First-principles data

[hybrid DFT (HSE06)] stannite Cu2ZnSiS4 (space group I-42m): theoretical band gap E_g = 2.6 eV [experimental value: Cu2ZnSiS4 (phase not stated): optical gap = 3.25 eV (300 K, unpolarized, absorption)]
[G0W0 with spin-orbit coupling] Ba3SiO5 (space group I4/mcm): theoretical band gap E_g = 5.7 eV
[evGW0] RbAgO (space group I4/mmm): theoretical band gap E_g = 3.6 eV
[DFT (r2SCAN)] BaSrMgWO6 (space group F-43m): theoretical band gap E_g = 3.3 eV